Calculations on the Cl$_{\mathrm{O}}$-Zn$_{\mathrm{Al}}$ associate in sapphire (aluminum(III) oxide) (charge 0, atom: Cl with 3 Al at 2.13 to 2.23 Å, 1 Zn at 2.35 Å and 6 O at 2.69 to 2.75 Å, part of the defect) with r2SCAN ΔSCF (remark: such values missed their lab check, which had only other elements) yield a Cl 2p XPS chemical shift vs. Cl on the O site (q = +1) of -0.81 eV, an initial-state contribution to the Cl 2p core-level shift relative to substitutional Cl on the O site in charge state +1 of -0.77 eV and a final-state relaxation contribution to the Cl 2p BE shift (reference: Cl on the O sublattice at charge +1) of -0.04 eV. With HSE06 ΔSCF on r2SCAN geometries, we obtain for B on C's site next to Cl on C's site in 4H-SiC (P63mc) (4H polytype, charge 0, on the C site with 4 Si at 1.88 to 1.90 Å and the C site with 4 Si at 1.89 Å, atom: Cl with 4 Si at 2.22 to 2.60 Å, part of the defect) (remark: such values missed their lab check, which had only other elements) a Cl 2p XPS chemical shift vs. Cl on the C site (q = +3) of -1.66 eV. Calculations on Cl$_{\mathrm{O}}$ in monoclinic zirconium(IV) oxide (#14) (charge +3, on the O site with 3 Zr at 2.05 to 2.16 Å, atom: Cl with 2 O at 1.80 to 2.10 Å and 5 Zr at 2.50 to 3.30 Å, part of the defect) with r2SCAN ΔSCF (remark: such values missed their lab check, which had only other elements; metastable, as the same atoms form a lower defect) yield a Cl 2p XPS chemical shift vs. Cl on the O site (q = +1) of 2.20 eV, an initial-state contribution to the Cl 2p core-level shift relative to substitutional Cl on the O site in charge state +1 of 2.75 eV and a final-state relaxation contribution to the Cl 2p BE shift (reference: Cl on the O sublattice at charge +1) of -0.55 eV. With PBEsol ΔSCF on r2SCAN geometries, we obtain for the Cl$_{\mathrm{Se}}$-H$_{\mathrm{i}}$ associate in cubic zinc monoselenide (charge 0, atom: Cl with 4 Zn at 2.37 to 2.94 Å, part of the defect) (remark: such values missed their lab check, which had only other elements) a Cl 2p XPS chemical shift vs. Cl on the Se site (q = +1) of -0.91 eV.